First-principles data

compound & space group & system & theory & remark & result \\
\hline
diamond-cubic germanium & Fd$\bar{3}$m & nitrogen–tin defect pair (N$_{Ge}$–Sn$_{Ge}$), spin-polarized, total moment 1 μB at charge state 0 and 0 μB at charge state -1 & r²SCAN & such values missed their lab check & relaxation energy in charge state -1, from the equilibrium geometry of charge state 0 0.02 eV \\
boron phosphide (BP) & F$\bar{4}$3m & tensile loading in the [100] direction, uniaxial stress state & r²SCAN & - & tensile modulus at low strain 338 GPa \\
monoclinic HfO2 & P21/c & N on O's site next to Ta on Hf's site, on the O site with 3 Hf neighbours at a mean 2.08 Å, net spin 1 μB at charge +3 and 0 μB at charge +2, in a metastable form at charge +3 & HSE & one charge is never the lowest (negative U); the pair isn't bound at some charges & ΔQ (+3/+2) 2.71 amu^½ Å; largest single-atom relaxation between charge states +3 and +2 0.15 Å \\
amorphous oxide with a metal composition of In:Ga:Zn = 2:3:1 & - & O atom (bonded to 1 In and 2 Ga; 2.59 Å from the defect) at an O vacancy holding two H (charge +2; as one H on metal and a hydroxyl; the missing O was bonded to 1 In and 2 Ga; nearest metals Ga at 1.8 Å, In at 2.2 Å, Ga at 2.5 Å, Ga at 3.4 Å and Ga at 3.8 Å) & r²SCAN & not checked against measurements; a learned potential made the glass; without the cell's charged background, about 0.2 eV higher per unit of positive charge; with the core hole its sign may differ & initial-state O 1s core-level binding energy shift relative to the O average in the defect-free film -0.14 eV; initial-state ΔBE(O 1s) vs. the same atom without the defect 0.12 eV \\
CH3O adsorbed on Ir(211) precovered with 1.6 hfac per nm² & - & 1.82 nm² cell, hfac: hexafluoroacetylacetonate & r2SCAN+rVV10//rev-vdW-DF2 & the same calculation in rev-vdW-DF2 missed its lab check on clean surfaces; the clean surface's cell may differ in width & adsorption energy penalty vs. the clean surface (positive = weaker binding) -0.19 eV \\
EtOH adsorbed on GaN(10-10), with one F on each top Ga and one H on each top N & - & molecular adsorbate, areal density 1.01 nm⁻² & r2SCAN+rVV10 & - & net Bader charge of the adsorbate 0.04 e; shift in the local vacuum level above the surface upon adsorption -0.67 eV \\
tantalum hemicarbide (Ta$_2$C) & P$\bar{3}$m1 & V_C–Cl complex, Cl neighboring 6 Ta, incl. C vacancy formation, μ_Cl from Cl$_2$(g), μ_C from pure C & r²SCAN & not checked against measurements & E$_{sol}$ (no ZPE) 4.64 eV; E$_{sol}$ (with ZPE) 4.70 eV \\
wurtzite ZnO & P63mc & N on O's site next to interstitial H, net spin 1 μB at charge +1 and 0 μB at charge 0, in a metastable form at charge 0 & HSE & - & ε(0/+) − E$_v$ 0.46 eV; E$_c$ − ε(0/+) 2.09 eV \\